Computed values

With rev-vdW-DF2, we obtain for the band of the up-and-down vibration of H bonded to three Mo (mixed with the in-plane vibration of H bonded to three Mo; one mode per cell) at the reacting site after the step N2H4 → NHNH2* + H* (N2H4 dissociates at a bond to H) on bare Mo(110) surface (A_cell = 1.1 nm²) (remark: such values missed their lab check in r2SCAN+rVV10; the product may have lower forms) a harmonic vibrational frequency of 1148 cm-1. With ωB97M-V/SMD//B3LYP-D4 with 12 explicit outer waters, we obtain for aqueous [Hf(C6H12NO3)(OH)(H2O)2] (capped octahedral, singlet, ligand bound by 3 alcohol O and 1 amine N; ligand, in any protonation state: triethanolamine) a combined IAO charge of all outer-sphere H2O molecules of -0.36 e. With RPBE//rev-vdW-DF2, we obtain for the reaction Me-amd* → CH3CNCH3* + CH3N* on Al/Cu-terminated θ-CuAl2(101) (Me-amd: N,N'-dimethylacetamidinate) a forward barrier Ea,fwd, referenced to the adsorbed reactant of 1.37 eV. Calculations on copper diffusing by the vacancy mechanism in zirconium disilicide (ZrSi2) (space group #63) (on Si's site, paired with a Si vacancy, axes c < a < b) with RPBE on r²SCAN geometries (remark: the same calculation in r2SCAN missed its lab check) yield a diffusion activation energy at constant vacancy concentration of 1.30 eV. Calculations on regular network Al-O bond near the interface of a-SiO2 with an a-Al2O3 overlayer (0.6 Å into the amorphous Al2O3 from interface 1, total charge 0, reaction: among the atoms of Al-O + HF, a step that breaks Al-O, Al-O, Al-F and O-H and forms Al-F, Al-F, O-H and O-H) with HSE06 + transition-state theory with a kT/h prefactor (remark: one path at one site in one model; a more direct path may be much lower; not checked against measurements) yield a log10 of the ZPE-corrected forward rate constant in s⁻¹ at 125 °C of -19.1, a log10 of the ZPE-corrected forward rate constant in s⁻¹ at 400 °C of -5.8, a log10 kr (s⁻¹, ZPE-corrected, T = 125 °C) of -15.7 and a log10 kr (s⁻¹, ZPE-corrected, T = 400 °C) of -3.8. With r²SCAN ΔSCF on HSE06 geometries, we obtain for an O atom (bonded to 1 Si at 1.62 Å and 2 Hf at 2.08 to 2.48 Å; 2.8 Å from the defect's centre; 0.2 Å into the monoclinic HfO2 from the interface) at an O vacancy (charge 0; 0.6 Å into the amorphous SiO2 from the interface) in a stack of m-HfO2(001) on a-SiO2 (remark: atoms' shifts narrowly missed their lab check; one small model of the interface) an O 1s core-level shift relative to the same atom in the defect-free structure of -0.06 eV. Calculations on the band of the symmetric C-H stretch of CH3 bonded to Al and Rh (one mode per cell) at the reacting site before the step Cl* + AlMe2* → AlMe2Cl (earlier: AlMe2Cl monomer dissociates at its bond to Cl) on bare Rh(111) surface (A_cell = 1.0 nm²) with r²SCAN+rVV10 (remark: such values missed their lab check in r2SCAN+rVV10) yield a harmonic vibrational frequency of 2948 cm-1, an anharmonic wavenumber ν̃_anh (Morse approximation) of 2804 cm-1 and a harmonic wavenumber after deuteration (H → D) of 2113 cm-1. Calculations on substitutional aluminum neighboring a lattice vacancy (AlC–VC) in diamond (carbon) (charge 0, spin 1/2, about Cs symmetry, nucleus: C with 3 C at 1.51 to 1.52 Å and 1 Al at 2.06 Å, 2.73 Å from the atom with the most spin, mean of 2 alike) with PBEsol on HSE06 geometries yield a ¹³C Fermi contact term a of 21.9 MHz, a dipolar part of the ¹³C hyperfine interaction, (A∥ − A_iso)/2 of 8.20 MHz and a spin-up minus spin-down electron count in the atom's Voronoi cell of 0.071 electrons. Calculations on Bi on Al's site in rhombohedral LaAlO3 (space group R-3c) (net spin 1 μB at charge +1 and 0 μB at charge 0) with HISS + one-dimensional multiphonon theory with HSE06 coupling (remark: one charge is never the lowest (negative U); other routes probably dominate; such values missed their lab check badly, and real capture can be far faster) yield an electron capture cross-section σn at 300 K via direct multiphonon emission, defect charge q = +1 before capture of 3.1e-23 cm². With binary-encounter-Bethe (BEB) theory on G0W0 levels//ωB97X-D3(BJ), we obtain for gaseous B(OMe)3 (name: trimethoxyborane) (remark: not checked against measurements) a rate coefficient for ionization by electron impact (Maxwell–Boltzmann distribution, k_BT_e = 2 eV) of 1.9e-16 m³/s, a rate coefficient for ionization by electron impact (Maxwell–Boltzmann distribution, k_BT_e = 3 eV) of 2e-15 m³/s, a rate coefficient for ionization by electron impact (Maxwell–Boltzmann distribution, k_BT_e = 5 eV) of 1.6e-14 m³/s and a rate coefficient for ionization by electron impact (Maxwell–Boltzmann distribution, k_BT_e = 10 eV) of 9.3e-14 m³/s. Calculations on a substitutional rhenium impurity at the aluminum site (ReAl) in 2H-aluminum nitride (charge -1, spin 5/2, about C3v symmetry, nucleus: N with 3 Al at 1.84 to 1.85 Å and 1 Re at 2.15 Å, 2.15 Å from the atom with the most spin, mean of 3 alike) with PBEsol on HSE06 geometries yield a ¹⁴N isotropic hyperfine coupling constant of 1.91 MHz, an axial part b of the ¹⁴N hyperfine interaction (A∥ = a_iso + 2b) of -0.16 MHz, a ¹⁴N quadrupole coupling constant e²qQ/h of 0.73 MHz and a spin-up minus spin-down electron count in the atom's Voronoi cell of 0.232 electrons. With HSE06 on r²SCAN geometries, we obtain for an O atom (bonded to 2 Ga and 1 Zn at 1.83 to 1.99 Å) in amorphous 1:4:1 indium-gallium-zinc oxide (defect-free quenched configuration #6) (remark: such values missed their lab check; a learned potential made the glass) a ¹⁷O quadrupolar coupling constant C_Q of 5.86 MHz. With LC-ωPBE-D3(BJ)/SMD//B3LYP-D4 with no outer waters and a literature proton hydration energy, we obtain for [Pb(C2H7O7P2)(H2O)4]⁺ = [Pb(C2H6O7P2)(H2O)3] + H2O + H⁺ (aqueous) (ligand, in any protonation state: 1-hydroxyethane-1,1-diphosphonate) (remark: the same calculation in ωB97M-V/SMD missed its lab check; the method's mean absolute error on like measurements is 4.1 log units) a −log₁₀ Ka (T = 25 °C) of -2.0. Calculations on Ga on Si's site near the interface of SiO2 on the polar faces of Al0.25Ga0.75N (2.3 Å into the amorphous SiO2 from interface 1, the metal face, (0001), of Al0.25Ga0.75N against SiO2, at a site bonded to 4 O, Fermi level at the VBM of Al0.25Ga0.75N, against α-Ga and Si) with HSE (remark: one site in one model; not converged with the cell's size; a hybrid's energy for a metal is a doubtful reference; not checked against measurements) yield a formation energy of the defect with charge q = +1 of 4.92 eV. With G0W0@ωB97X-D3(BJ)//ωB97X-D3(BJ), we obtain for gaseous GeMe (name: methylgermanium) (remark: not checked against measurements) an EB of occupied level 1 (numbered from the HOMO, degenerate levels grouped) of 7.1 eV, an EB of occupied level 2 (numbered from the HOMO, degenerate levels grouped) of 9.4 eV, an EB of occupied level 3 (numbered from the HOMO, degenerate levels grouped) of 9.8 eV, an EB of occupied level 4 (numbered from the HOMO, degenerate levels grouped) of 14.2 eV, an EB of occupied level 5 (numbered from the HOMO, degenerate levels grouped) of 15.0 eV and an EB of occupied level 6 (numbered from the HOMO, degenerate levels grouped) of 15.8 eV. With PBE0-D3(BJ)//ωB97X-D3(BJ), we obtain for the gas-phase protolysis Sc(Me-amd)3 + N2H4 → Sc(Me-amd)2(NH2NH) + HMe-amd (HMe-amd: N,N'-dimethylacetamidine, Me-amd: N,N'-dimethylacetamidinate) (remark: the same calculation in ωB97M-V missed its lab check on activation energies; the saddle lies below the separated products) an enthalpy barrier at 298 K with respect to the free reactants on the singlet potential energy surface of -34.7 kJ/mol. With DD-r²SCAN + one-dimensional multiphonon theory with HSE06 coupling, we obtain for a substitutional boron impurity at the silicon site neighboring a substitutional magnesium impurity at the silicon site (BSi–MgSi) in 4H-silicon carbide (on two quasi-cubic Si lattice sites, total spin moment 1 μB in the -2 charge state and 0 μB in the -3 charge state, a metastable rather than ground state in the -3 charge state) (remark: the pair isn't bound at some charges; from an extrapolated curve; other routes probably dominate; such values missed their lab check badly, and real capture can be far faster) a direct multiphonon hole capture cross-section at 300 K, charge state -3 of 3.1e-23 cm². Calculations on the reaction Ge-O + HBr → Ge-Br + H-O of one molecule with one Ge-O bond in vitreous GeO2 (for the bond that gave the lowest TS in the search) with r²SCAN on r²SCAN+rVV10 geometries (remark: barely checked against measurements; a learned potential made the glass; probably about 0.2 eV too low, to judge by coupled cluster on molecules; the attacked bond doesn't fully break; a higher saddle may lie on the way) yield a barrier height from the molecule's lowest-energy configuration adjacent to the bond of 0.15 eV. Calculations on a substitutional aluminum impurity at the zirconium site neighboring a substitutional carbon impurity at the oxygen site (AlZr–CO) in monoclinic zirconium oxide (space group #14) (charge +2, at a 3-fold site of O, C1 symmetry, local vibrational mode: the highest of 2, mainly a stretch of O-C) with HSE06 at r²SCAN's lattice (remark: its lab check passed, but had no case like this) yield a harmonic frequency of 1233 cm-1. Calculations on interstitial O in amorphous InGaZnO4 of low density (4.75 g/cm³) (at a site where it rests at charge 0 as a peroxide ion, with O bonded to In at 2.17 Å, In at 2.25 Å, and O bonded to Zn at 2.09 Å, In at 2.16 Å, Fermi level at the conduction band minimum, against ½O2) with HISS (remark: a learned potential made the glass; not checked against measurements, and a related check on crystals missed; a single hole may be bound too weakly; one site in one model; includes a lasting rearrangement of the glass) yield a formation energy at charge -1 of -0.21 eV. With RPBE on rescaled r²SCAN geometries, we obtain for an extra Br atom in amorphous Ta36Si14N50 (in one cell, at the most stable site, with nearby atoms Ta 2.63, Si 2.69, N 2.70, N 2.72, N 2.80, N 2.81, Ta 2.84, Ta 2.87, N 2.88, N 2.93, Ta 3.09 Å away, without zero-point energy) (remark: not checked against measurements; the glass itself settled at a site, which makes this unsure; a learned potential made the glass) a lowest site solution energy per atom referenced to gaseous Br2 of 1.48 eV. Calculations on a single N atom inserted into amorphous TaC (averaged over structural models) with r²SCAN on a learned potential's geometries (remark: the chain of hops may not join up in DFT; an unconverged hop may be higher; a learned potential made the glass) yield an average site-to-site jump length along the minimum-barrier percolating pathway of 1.3 angstrom. With r²SCAN, we obtain for a Si dangling bond back-bonded to three Si atoms near the SiO2/Si(001) interface (0.7 Å into the Si from interface 2, total charge +1, reaction: Si-H → bare Si + H on a nearby anion) (remark: one path at one site in one model; only H's modes are counted; the same calculation in HSE06 missed its lab check) a ZPE correction to Ea,fwd with ordinary hydrogen (protium) of -0.079 eV, a zero-point energy contribution to the forward reaction barrier for deuterium of -0.056 eV, a change in reverse barrier height due to zero-point energy, H case of -0.186 eV, a zero-point contribution to the barrier of the back reaction with deuterium of -0.131 eV, a ZPE correction to the reaction energy (H) of 0.107 eV and a ZPE(final state) − ZPE(initial state), D isotope of 0.075 eV. Calculations on the polar Pca2₁ phase of ZrO2 with 3.12 cat.% Zn and compensating vacancies on 1.56% of O sites ((001) epitaxial film, biaxial strain of +2%, alloy modelled by one Zr31ZnO63 SQS, spatially uniform switching by oxygen transit through the metal planes, via Pbcm) with r²SCAN (remark: the same calculation in r2SCAN+rVV10 missed its lab check; real films switch at far lower fields) yield an ideal coercive field from the steepest point of the switching energy profile, forward of 14.3 MV/cm and an intrinsic switching field from the maximum slope of the energy path, backward of 14.3 MV/cm.